Computed values

HSE06 hybrid DFT gives InAlBa3O6 in #63 (remark: doubtful: it includes the strain energy of another functional's geometry) a formation energy referenced to the I4/mmm phases of Ba3In2O6 and Ba3Al2O6 of -12.45 meV/atom.

HSE06 hybrid DFT predicts that ordered Ba3Al1.5In0.5O6 in #38 (remark: doubtful: it includes the strain energy of another functional's geometry) has a formation energy referenced to the I4/mmm phases of Ba3In2O6 and Ba3Al2O6 of 4.473 meV/atom.